Simulation summary

ZrSe in P6_3/mmc by SevenNet-0 (machine-learned potential) → structural energy difference relative to the P-6m2 form -0.10 meV atom⁻¹
RuB (ruthenium monoboride) in P6_3/mmc by RPA@r2SCAN → structural energy difference relative to the P-6m2 form 49.48 meV atom⁻¹